Calculated properties

crystal	space group	system	theory	result
BaSeS$_3$	No. 62	at 300 K	r2SCAN+rVV10	phononic part of the thermal conductivity 1.2 W/(m K); isotope-pure lattice thermal conductivity (LTC) 1.2 W/(m K); phonon thermal conductivity for a grain size of 100 nm 0.96 W/(m K); thermal diffusivity α (lattice only) 0.83 mm²/s; heat capacity at constant volume (C$_v$) 1.46 MJ/(m³ K); heat-capacity-weighted anharmonic linewidth-to-frequency ratio in percent 3.5
BeSiSb$_2$	No. 122	at 300 K	r2SCAN+rVV10	phononic part of the thermal conductivity 80 W/(m K); isotope-pure lattice thermal conductivity (LTC) 89 W/(m K); phonon thermal conductivity for a grain size of 100 nm 20 W/(m K); thermal diffusivity α (lattice only) 55 mm²/s; heat capacity at constant volume (C$_v$) 1.45 MJ/(m³ K); heat-capacity-weighted anharmonic linewidth-to-frequency ratio in percent 0.15
Zn2GaCr3Se8	R-3m	at 300 K	r2SCAN	lattice thermal conductivity (κ$_l$) along [100] 7.9 W/(m K); lattice thermal conductivity κ$_l$ in the b direction 7.9 W/(m K); lattice thermal conductivity along the c axis 7.5 W/(m K)
Cs2ZrSe3	Cmcm	at 300 K	r2SCAN+rVV10	lattice thermal conductivity (κ$_l$) along [100] 0.27 W/(m K); lattice thermal conductivity κ$_l$ in the b direction 0.35 W/(m K); lattice thermal conductivity along the c axis 1.1 W/(m K)
Mg$_2$Na$_3$P$_5$O$_{16}$	No. 13	at 600 K	r2SCAN	phononic part of the thermal conductivity 1.2 W/(m K); isotope-pure lattice thermal conductivity (LTC) 1.2 W/(m K); phonon thermal conductivity for a grain size of 100 nm 1.2 W/(m K); thermal diffusivity α (lattice only) 0.44 mm²/s; heat capacity at constant volume (C$_v$) 2.81 MJ/(m³ K); heat-capacity-weighted anharmonic linewidth-to-frequency ratio in percent 7.6
CrGaF$_6$	No. 148	at 600 K	r2SCAN+U	lattice thermal conductivity (κ$_l$) along [100] 5.4 W/(m K); lattice thermal conductivity κ$_l$ in the b direction 5.4 W/(m K); lattice thermal conductivity along the c axis 8.1 W/(m K)
SrAs$_2$O$_6$	No. 193	at 600 K	r2SCAN	phononic part of the thermal conductivity 7.3 W/(m K); isotope-pure lattice thermal conductivity (LTC) 7.3 W/(m K); phonon thermal conductivity for a grain size of 100 nm 5.6 W/(m K); thermal diffusivity α (lattice only) 2.4 mm²/s; heat capacity at constant volume (C$_v$) 3.00 MJ/(m³ K); heat-capacity-weighted anharmonic linewidth-to-frequency ratio in percent 2.1
InAlCr2O6	R3	at 300 K	r2SCAN+U	phononic part of the thermal conductivity 16 W/(m K); isotope-pure lattice thermal conductivity (LTC) 16 W/(m K); phonon thermal conductivity for a grain size of 100 nm 7.5 W/(m K); thermal diffusivity α (lattice only) 5.4 mm²/s; heat capacity at constant volume (C$_v$) 2.93 MJ/(m³ K); heat-capacity-weighted anharmonic linewidth-to-frequency ratio in percent 0.92
NbO$_2$F	No. 9	at 300 K	r2SCAN	lattice thermal conductivity (κ$_l$) along [100] 3.0 W/(m K); lattice thermal conductivity κ$_l$ in the b direction 3.1 W/(m K); lattice thermal conductivity along the c axis 3.8 W/(m K)
Ca$_3$P$_2$	No. 12	at 300 K	r2SCAN+rVV10	phononic part of the thermal conductivity 2.8 W/(m K); isotope-pure lattice thermal conductivity (LTC) 2.8 W/(m K); phonon thermal conductivity for a grain size of 100 nm 2.0 W/(m K); thermal diffusivity α (lattice only) 2.0 mm²/s; heat capacity at constant volume (C$_v$) 1.42 MJ/(m³ K); heat-capacity-weighted anharmonic linewidth-to-frequency ratio in percent 2.7
Nd$_2$LiHO$_3$	No. 71	at 300 K	r2SCAN	lattice thermal conductivity (κ$_l$) along [100] 5.6 W/(m K); lattice thermal conductivity κ$_l$ in the b direction 5.3 W/(m K); lattice thermal conductivity along the c axis 5.3 W/(m K)
ZrSrSi$_2$O$_7$	No. 5	at 300 K	r2SCAN	lattice thermal conductivity (κ$_l$) along [100] 3.9 W/(m K); lattice thermal conductivity κ$_l$ in the b direction 2.4 W/(m K); lattice thermal conductivity along the c axis 4.6 W/(m K)